Computed values

One impact of a neutral 5 eV O atom on bare Cu(111) slab (θ = 0°, trajectory passing 0.71 Å from one outermost Cu and 1.90 Å from a second outermost Cu, substrate at 0 K, snapshot at the projectile's peak force) was studied in PBEsol on r²SCAN geometries (remark: not checked against measurements; one trajectory, not a mean), where its system potential energy measured from that of the unperturbed target and the free projectile equals 0.38 eV.